{"compound": "amorphous SiO2 film surface with an areal OH density of 4.1/nm²", "system": "reaction Mo(CO)6 → Mo(CO)5* + CO at a full inhibitor layer of butanoic acid (bound by nPrCOOH + OH* → C4H7O2* + H2O; 3.4 per nm²), 1.45 nm² supercell, gas pressure 10 Pa", "method": "transition-state theory on rev-vdW-DF2//r2SCAN+rVV10", "remark": "not checked against measurements; one patch of a glass that a learned potential made; the slab has a lower form; with estimated vibrations", "log10 of the net rate per site in s⁻¹, ignoring competing reactions (150 °C)": -15.3, "log10 of the net rate per site in s⁻¹, ignoring competing reactions (250 °C)": -12.5, "log10 of the net rate per site in s⁻¹, ignoring competing reactions (350 °C)": -10.5}
{"compound": "amorphous Si3N4 film surface with NH2 and NH site densities of 4.3 and 4.3 nm⁻², respectively", "system": "reaction [C2H2N3]* + Ru(tmm)(CO)3 → [C2H2N3]Ru(tmm)(CO)2* + CO (Ru(tmm)(CO)3 = tricarbonyl(trimethylenemethane)ruthenium) at a full inhibitor layer of 1,2,4-triazole (bound by triazole + NH2* → C2H2N3* + NH3; 3.4 per nm²), less one molecule per cell,, 1.16 nm² supercell, gas pressure 10 Pa", "method": "transition-state theory on optB88-vdW//r2SCAN+rVV10", "remark": "not checked against measurements; from a constrained structure, not a true saddle; its edge-sharing tetrahedra may be unusually reactive; one patch of a glass that a learned potential made; the separated products may be too high; the slab has a lower form; with estimated vibrations", "log10 of the net rate per site in s⁻¹, ignoring competing reactions (150 °C)": -2.2, "log10 of the net rate per site in s⁻¹, ignoring competing reactions (250 °C)": -1.9, "log10 of the net rate per site in s⁻¹, ignoring competing reactions (350 °C)": -1.6}